DFT results

r²SCAN gives the 14 O atoms (those within 4 Å of the defect) at an O vacancy (charge +2; the missing O was bonded to 2 In and 1 Ga; nearest metals In at 2.2 Å, Ga at 2.3 Å, In at 2.4 Å, In at 3.3 Å and Ga at 3.6 Å) in amorphous InGaZnO4 of low density (5.53 g/cm³) (remark: not checked against measurements; a learned potential made the glass; without the cell's charged background, about 0.2 eV higher per unit of positive charge) an average O 1s XPS binding-energy shift (initial-state approximation, referenced to the same atoms without the defect) of 0.23 eV.